DFT results

monoclinic vanadium antimonate (P2₁/c)
functional: DFT (r2SCAN)
largest phonon frequency in the Brillouin zone: 769 cm^-1
highest zone-centre LO frequency: 766 cm^-1
phonon band center: 403 cm^-1
TD derived from the average phonon frequency: 773 K
largest gap in the vibrational density of states (VDOS): 0 cm^-1
zero-point energy: 75.0 meV atom⁻¹

monoclinic BeAs₂ (P2₁/c)
functional: DFT (r2SCAN)
largest phonon frequency in the Brillouin zone: 593 cm^-1
highest zone-centre LO frequency: 593 cm^-1
phonon band center: 290 cm^-1
TD derived from the average phonon frequency: 556 K
largest gap in the vibrational density of states (VDOS): 185 cm^-1
zero-point energy: 53.9 meV atom⁻¹

monoclinic manganous thiocyanate (C2/m)
functional: r²SCAN+rVV10
largest phonon frequency in the Brillouin zone: 2193 cm^-1
highest zone-centre LO frequency: 2192 cm^-1
phonon band center: 469 cm^-1
TD derived from the average phonon frequency: 899 K
largest gap in the vibrational density of states (VDOS): 1292 cm^-1
zero-point energy: 87.2 meV atom⁻¹

tetragonal aluminium monoxycarbide (I4̄2d)
functional: DFT (r2SCAN)
largest phonon frequency in the Brillouin zone: 944 cm^-1
highest zone-centre LO frequency: 944 cm^-1
phonon band center: 476 cm^-1
TD derived from the average phonon frequency: 912 K
largest gap in the vibrational density of states (VDOS): 139 cm^-1
zero-point energy: 88.5 meV atom⁻¹

hexagonal GaSrPO (P6₃mc)
functional: DFT (r2SCAN)
largest phonon frequency in the Brillouin zone: 656 cm^-1
phonon band center: 248 cm^-1
TD derived from the average phonon frequency: 477 K
largest gap in the vibrational density of states (VDOS): 136 cm^-1
zero-point energy: 46.2 meV atom⁻¹
specific heat capacity at constant volume cV (T = 298 K): 0.423 J/(g K)

orthorhombic NbAgS₃ (Cmcm)
functional: DFT (r2SCAN)
remark: may be too low, without LO-TO splitting
largest phonon frequency in the Brillouin zone: 382 cm^-1

Ga5O7(OH) (P63mc)
functional: DFT (r2SCAN)
largest phonon frequency in the Brillouin zone: 3564 cm^-1
phonon band center: 478 cm^-1
TD derived from the average phonon frequency: 918 K
largest gap in the vibrational density of states (VDOS): 2735 cm^-1
zero-point energy: 89.0 meV atom⁻¹
specific heat capacity at constant volume cV (T = 298 K): 0.515 J/(g K)

Y3CuO6 (P-1)
functional: DFT (r2SCAN)
largest phonon frequency in the Brillouin zone: 674 cm^-1
highest zone-centre LO frequency: 674 cm^-1
phonon band center: 337 cm^-1
TD derived from the average phonon frequency: 646 K
largest gap in the vibrational density of states (VDOS): 0 cm^-1
zero-point energy: 62.6 meV atom⁻¹

monoclinic HfSrTe₃ (C2/m)
functional: r²SCAN+rVV10
largest phonon frequency in the Brillouin zone: 181 cm^-1
highest zone-centre LO frequency: 181 cm^-1
phonon band center: 102 cm^-1
TD derived from the average phonon frequency: 195 K
largest gap in the vibrational density of states (VDOS): 0 cm^-1
zero-point energy: 18.9 meV atom⁻¹

CoSF (P2/m)
functional: DFT (r2SCAN)
largest phonon frequency in the Brillouin zone: 440 cm^-1
phonon band center: 259 cm^-1
TD derived from the average phonon frequency: 497 K
largest gap in the vibrational density of states (VDOS): 0 cm^-1
zero-point energy: 48.2 meV atom⁻¹
specific heat capacity at constant volume cV (T = 298 K): 0.591 J/(g K)

monoclinic FeBr₂·4H₂O (P2₁/c)
functional: r²SCAN+U+rVV10
largest phonon frequency in the Brillouin zone: 3623 cm^-1
highest zone-centre LO frequency: 3623 cm^-1
phonon band center: 993 cm^-1
TD derived from the average phonon frequency: 1906 K
largest gap in the vibrational density of states (VDOS): 1815 cm^-1
zero-point energy: 184.7 meV atom⁻¹

Cs3RbCl4 (Cmmm)
functional: r²SCAN+rVV10
largest phonon frequency in the Brillouin zone: 167 cm^-1
highest zone-centre LO frequency: 167 cm^-1
phonon band center: 85 cm^-1
TD derived from the average phonon frequency: 163 K
largest gap in the vibrational density of states (VDOS): 11 cm^-1
zero-point energy: 15.8 meV atom⁻¹

hexagonal CdTi₂C (P6₃/mmc)
functional: DFT (r2SCAN)
largest phonon frequency in the Brillouin zone: 662 cm^-1
phonon band center: 305 cm^-1
TD derived from the average phonon frequency: 585 K
largest gap in the vibrational density of states (VDOS): 172 cm^-1
zero-point energy: 56.7 meV atom⁻¹
specific heat capacity at constant volume cV (T = 298 K): 0.367 J/(g K)

B2 cobalt monosilicide
functional: DFT (r2SCAN)
largest phonon frequency in the Brillouin zone: 421 cm^-1
phonon band center: 263 cm^-1
TD derived from the average phonon frequency: 504 K
largest gap in the vibrational density of states (VDOS): 0 cm^-1
zero-point energy: 48.8 meV atom⁻¹
specific heat capacity at constant volume cV (T = 298 K): 0.498 J/(g K)
lab value: CoSi (B20, P213): Debye temperature = 625 K (from elastic constants)

tetragonal In₂MnCuTe₄ (I4̄2m)
functional: r²SCAN+rVV10
largest phonon frequency in the Brillouin zone: 193 cm^-1
phonon band center: 107 cm^-1
TD derived from the average phonon frequency: 204 K
largest gap in the vibrational density of states (VDOS): 11 cm^-1
zero-point energy: 19.8 meV atom⁻¹
specific heat capacity at constant volume cV (T = 298 K): 0.226 J/(g K)

orthorhombic FeTiP (Pnma)
functional: DFT (r2SCAN)
largest phonon frequency in the Brillouin zone: 428 cm^-1
phonon band center: 265 cm^-1
TD derived from the average phonon frequency: 508 K
largest gap in the vibrational density of states (VDOS): 61 cm^-1
zero-point energy: 49.2 meV atom⁻¹
specific heat capacity at constant volume cV (T = 298 K): 0.480 J/(g K)

SrB4S7 (Pmn21)
functional: DFT (r2SCAN)
largest phonon frequency in the Brillouin zone: 786 cm^-1
phonon band center: 384 cm^-1
TD derived from the average phonon frequency: 736 K
largest gap in the vibrational density of states (VDOS): 77 cm^-1
zero-point energy: 71.4 meV atom⁻¹
specific heat capacity at constant volume cV (T = 298 K): 0.621 J/(g K)

apatite-type V₃Sr₅O₁₂Br
functional: DFT (r2SCAN)
largest phonon frequency in the Brillouin zone: 911 cm^-1
phonon band center: 332 cm^-1
TD derived from the average phonon frequency: 637 K
largest gap in the vibrational density of states (VDOS): 350 cm^-1
zero-point energy: 61.8 meV atom⁻¹
specific heat capacity at constant volume cV (T = 298 K): 0.476 J/(g K)

rhombohedral VKCs₂F₆ (R3̄m)
functional: r²SCAN+U
largest phonon frequency in the Brillouin zone: 549 cm^-1
highest zone-centre LO frequency: 549 cm^-1
phonon band center: 204 cm^-1
TD derived from the average phonon frequency: 391 K
largest gap in the vibrational density of states (VDOS): 90 cm^-1
zero-point energy: 37.9 meV atom⁻¹

cadmium metagermanate ilmenite
functional: DFT (r2SCAN)
largest phonon frequency in the Brillouin zone: 709 cm^-1
phonon band center: 365 cm^-1
TD derived from the average phonon frequency: 700 K
largest gap in the vibrational density of states (VDOS): 16 cm^-1
zero-point energy: 67.8 meV atom⁻¹
specific heat capacity at constant volume cV (T = 298 K): 0.404 J/(g K)

tetragonal AlGaCu₂Te₄ (I4̄)
functional: r²SCAN+rVV10
largest phonon frequency in the Brillouin zone: 320 cm^-1
highest zone-centre LO frequency: 318 cm^-1
phonon band center: 147 cm^-1
TD derived from the average phonon frequency: 282 K
largest gap in the vibrational density of states (VDOS): 86 cm^-1
zero-point energy: 27.4 meV atom⁻¹

monoclinic V₃Zn₂O₈ (C2/m)
functional: r²SCAN+U
largest phonon frequency in the Brillouin zone: 763 cm^-1
highest zone-centre LO frequency: 749 cm^-1
phonon band center: 371 cm^-1
TD derived from the average phonon frequency: 712 K
largest gap in the vibrational density of states (VDOS): 0 cm^-1
zero-point energy: 69.0 meV atom⁻¹

LiFeCr4O8 (F-43m)
functional: r²SCAN+U
largest phonon frequency in the Brillouin zone: 696 cm^-1
highest zone-centre LO frequency: 686 cm^-1
phonon band center: 417 cm^-1
TD derived from the average phonon frequency: 800 K
largest gap in the vibrational density of states (VDOS): 35 cm^-1
zero-point energy: 77.6 meV atom⁻¹

orthorhombic silicon monoselenide (Cmc2₁)
functional: r²SCAN+rVV10
largest phonon frequency in the Brillouin zone: 528 cm^-1
phonon band center: 245 cm^-1
TD derived from the average phonon frequency: 470 K
largest gap in the vibrational density of states (VDOS): 20 cm^-1
zero-point energy: 45.6 meV atom⁻¹
specific heat capacity at constant volume cV (T = 298 K): 0.401 J/(g K)